Computed values

crystal & system & theory & remark & (+/0) defect level below the bottom of the conduction band [eV] & (0/-) defect level below the bottom of the conduction band [eV] & (+/0) defect level above the top of the valence band [eV] & (0/-) defect level above the top of the valence band [eV] \\
\hline
nitrogen substituting for oxygen in amorphous InGaZnO$_4$ with a low density of 5.24 g/cm³ & threefold O site in the pristine host, with Ga at 1.83 Å, Zn at 1.98 Å and In at 2.05 Å & HSE06 & a learned potential made the glass; not checked against measurements, and a related check on crystals missed; a single hole may be bound too weakly; one site in one model & 1.92 & 0.93 & 0.55 & 1.55 \\